Compound & System & Method & Remark & Segregation energy from a substitutional site in bulk Al3Sc (negative if bound) (most stable site) [eV] \\
\hline
substitutional Si on the Al sublattice at the L12 Al3Sc Σ11[1-10](113) STGB & area per solute atom of 1.11 nm² & RPBE & not checked against measurements & -0.29 \\